Simulation summary

compound & symmetry & system & functional & remark & result \\
\hline
niobium mononitride (NbN) & P-6m2 & Ga diffusion via vacancies, Nb sublattice, paired with V_Nb, rich limits at the elemental references or the onset of spontaneous vacancy formation, other compounds not considered & r²SCAN & this method missed its lab check; diffusion in real samples may be far faster & activation energy of diffusion with equilibrium vacancies, Nb-rich 5.78 eV; activation energy of diffusion with equilibrium vacancies, N-rich 3.12 eV \\
Ru-Al compound Ru2Al3 & I4/mmm & Rh diffusion via vacancies, initial Rh substitution on the Al sublattice with an Al vacancy, most stable pair places Rh on a Ru site, chemical-potential bounds set by the pure elements or zero vacancy formation energy, no other compounds considered & optB86b-vdW on r2SCAN geometries & the same calculation in r2SCAN missed its lab check; an upper bound; diffusion in real samples may be far faster & activation energy of diffusion with equilibrium vacancies, Ru-rich 2.52 eV; activation energy of diffusion with equilibrium vacancies, Al-rich 3.63 eV \\